Q: What does PBEsol give for Mg3GaN in Pm-3m?
A: The density of states N(E) averaged over approximately EF ± 0.2 eV is 0.310 states/eV per atom, the VRH shear modulus G is 53.83 GPa, the Young's modulus E in the Hill approximation is 130.9 GPa, the elastic stiffness constant C11 is 133.9 GPa, the elastic stiffness constant C12 is 48.38 GPa and the elastic stiffness constant C44 is 62.81 GPa.

Q: What does HSE12s give for orthorhombic NbTaAsP in Pmm2, orthorhombic ((001) in-plane biaxial strain of -2%)?
A: The density of states N(E) averaged over approximately EF ± 0.2 eV is 0.104 states/eV per atom, the E(ε) − E(0) is 16.69 meV atom⁻¹ and the mean in-plane stress (negative in compression) is -8.145 GPa.

Q: What does OFR2 give for tetragonal Ru₄V₃Zr in P4/mmm, tetragonal?
A: The density of states N(E) averaged over approximately EF ± 0.2 eV is 0.892 states/eV per atom, the spin polarisation of the electronic states near the Fermi level is 41.20 % and the highest spin magnetic moment among all atomic sites is 1.438 μ_B.

Task: estimate the WC result for hexagonal Ru₃Ta in P6₃/mmc, hexagonal.
Answer: density of states N(E) averaged over approximately EF ± 0.2 eV 1.266 states/eV per atom

Q: What does r²SCAN give for HgGaS2 in I4/mcm?
A: The density of states N(E) averaged over approximately EF ± 0.2 eV is 0.287 states/eV per atom.

Task: estimate the r2SCAN+rVV10 result for orthorhombic PtY in Cmcm, orthorhombic.
Answer: density of states N(E) averaged over approximately EF ± 0.2 eV 0.675 states/eV per atom and mean Fermi speed 4.837 10⁵ m/s

Task: estimate the r²SCAN result for rutile-type iridium dioxide.
Answer: density of states N(E) averaged over approximately EF ± 0.2 eV 0.479 states/eV per atom, direction-averaged ωp 3.912 eV, intraband plasma frequency ωp (E ∥ ab) 4.223 eV, c-axis Drude plasma frequency 3.200 eV, ρ × λ (directional average) 11.97 10⁻¹⁶ Ω m² and in-plane ρ0 × λ (⊥ c) 10.70 10⁻¹⁶ Ω m²

Task: estimate the PBEsol result for tetragonal LiPt₂Y in I4/mmm, tetragonal (constrained to the YPt₂Cu lattice).
Answer: density of states N(E) averaged over approximately EF ± 0.2 eV 0.560 states/eV per atom, mean Fermi speed 4.975 10⁵ m/s, direction-averaged ωp 5.282 eV, intraband plasma frequency ωp (E ∥ ab) 5.398 eV, c-axis Drude plasma frequency 5.044 eV and ρ × λ (directional average) 10.43 10⁻¹⁶ Ω m²